First-principles data

S substituting for Si at the metastable form of the coincidence interface of Si-terminated NiSi2(111) with N-terminated TiN(111), substituting for Si 1.1 Å from the interface plane, one solute atom per 0.88 nm², matched at 7:12 surface cells, rotated by 10.9°, TiN strained by -2.8% and -2.8% by r2SCAN meta-GGA (remark: not checked against measurements; an idealized interface, with no sites tried inside the TiN; the clean interface may be only metastable) -> impurity segregation energy with respect to a substitutional lattice site in bulk NiSi₂ (negative if bound) -0.63 eV
Cu-for-Si substitution at the Σ11 (113)[1-10] symmetric tilt grain boundary in cubic fluorite-type NiSi₂, one solute per 0.72 nm² of GB, occupying the most loosely packed Si site by r2SCAN meta-GGA (remark: not checked against measurements) -> impurity segregation energy with respect to a substitutional lattice site in bulk NiSi₂ (negative if bound) 0.45 eV